Crystal	Space group	Method	R at λ = 450 nm [%]	R at λ = 550 nm [%]	R at λ = 633 nm [%]	R at λ = 650 nm [%]
Mn5Rh	No. 65	r2SCAN	53	54	54	54
In2Ga3Bi2	C2/m	r²SCAN+rVV10	76	78	79	79
NbNi6Ga	No. 123	r2SCAN	61	60	68	69
TiNb3Mn4	No. 123	r2SCAN	63	64	61	61
RbCdIn6	P4/mmm	r2SCAN	64	65	67	67
La2AlGe2	C2/m	r2SCAN	47	47	48	48
HfIrGe	No. 62	r2SCAN	45	50	51	51
Nb2MnRu	No. 225	r2SCAN	62	65	66	66
TcBe22	No. 227	r2SCAN	49	57	53	55
Sr2NiGe	No. 160	r²SCAN+rVV10	45	36	57	60
Y2Sc4Ge3O2	No. 139	r2SCAN	41	40	41	41
YScNi4	No. 216	r2SCAN	58	62	71	71
Ag5GaAl	No. 63	r2SCAN	64	70	71	72
ZrCu2Zn	No. 225	r2SCAN	40	36	51	52
Sc3IrPd2	No. 65	r2SCAN	28	45	53	55
Ba2Pd4AgSb3	No. 115	r2SCAN	32	42	48	47
La2Ni2GeSi	No. 99	r2SCAN	43	48	50	52
AuBe5-type ZrCu5	-	r2SCAN	56	60	61	60
beta-ThSi2	-	r2SCAN	62	63	66	66
V6PtAu	No. 200	r2SCAN	61	65	66	66
MnCo2Ru	No. 123	r2SCAN	69	70	67	66
Pt5AgZn4	No. 123	r2SCAN	54	58	60	61
Cu6AuAl	No. 187	r2SCAN	62	72	79	81
SrIrCu2	No. 166	r2SCAN	52	49	47	47